Computed values

Calculations on SnInNi3S2 (R-3m) (biaxially strained by +1.5% in the (0001) plane) with r2SCAN meta-GGA yield a DOS within ~0.2 eV of E_F of 0.453 states/eV per atom, an E(ε) − E(0) of 3.268 meV atom⁻¹ and a mean in-plane stress σ_∥ (positive = tensile) of 2.092 GPa.

With r2SCAN meta-GGA, we obtain for NbPtAg3Pd (Pm) (Pm order) a cell volume per atom of 16.5 A^3/atom.

Calculations on L12 Ru3Nb (Pm-3m) with SCAN yield a DOS within ~0.2 eV of E_F of 1.077 states/eV per atom and a Fermi-surface average of v_F of 4.878 10⁵ m/s.

Calculations on KScTe4 (P4/nbm) with r2SCAN meta-GGA yield an incompressibility of 31 GPa.

With MACE-MPA-0 (machine-learned potential), we obtain for Ni12FeMn3 (Im-3m) a cell volume per atom of 11.4 A^3/atom.

With r2SCAN meta-GGA, we obtain for W4HfSi3C8 (P3m1) a ΔH_f of 0.24 eV per atom.

Calculations on Cu4Ni3Ir (Cmm2) with MACE-MPA-0 (machine-learned potential) yield an incompressibility of 170 GPa.

Calculations on C8H4Cl2O2 (C2/c) with r2SCAN+D3(BJ) yield an average first-shell bond length around the Cl site of 1.713 angstrom.

Calculations on In4La3Ge2 (C2/m) (biaxially strained by -3% in the (001) plane) with HSE06 hybrid DFT yield a DOS within ~0.2 eV of E_F of 0.292 states/eV per atom, an E(ε) − E(0) of 27.80 meV atom⁻¹ and a mean in-plane stress σ_∥ (positive = tensile) of -5.785 GPa.

Calculations on In3Y6O2 (I4/mmm) (biaxially strained by +0.8% in the (001) plane) with r2SCAN meta-GGA yield a length of lattice vector a of 4.724 angstrom, a lattice parameter c of 24.48 angstrom, a mass per unit volume of 5.531 g/cm³, a mean nearest-neighbour distance of 2.578 angstrom, a shortest In–X distance (X in the first shell) of 3.140 angstrom and a maximum distance from In to its first-shell neighbors of 3.806 angstrom.

Calculations on MoSnNa2N4 (I-4) with r2SCAN meta-GGA yield a cell volume per atom of 15.5 A^3/atom.

Calculations on PtPd2ZrSi4 (Pm) (constrained to the ZrPd2NiSi4 lattice) with DFT (PBEsol) yield a DOS within ~0.2 eV of E_F of 0.361 states/eV per atom.